Simulation summary

Q: What does DFT-r2SCAN give for TlEr (Pm-3m)?
A: The average Bader volume per Er atom is 18.9 Å3 and the average Bader volume per Tl atom is 33.4 Å3.